1. MgCo2O3 (Imm2): rigid-ion Morse (force field) (remark: not the ground state) wavenumber of the lowest-lying optical phonon at the Brillouin zone centre (negative if imaginary) 129.5 cm-1
2. NaAgTe (P4/nmm): r²SCAN wavenumber of the lowest-lying optical phonon at the Brillouin zone centre (negative if imaginary) 30.11 cm-1